DFT results

formula, symmetry, functional, volume [Å³ per atom]
Zr5TiN6, "Pmmm, no. 47", r²SCAN, 11.7